First-principles data

With HSE06 fit to orders, Monte Carlo, we obtain for Ba3Mn4Zn4As4Te5 in P-4m2 (transition: Curie) a TC from Jij fitted to HSE06 energies of spin configurations of 552 K.

With r2SCAN meta-GGA, we obtain for Ti7B10C2 in Immm a magnetization M of 0.00 μ_B/atom.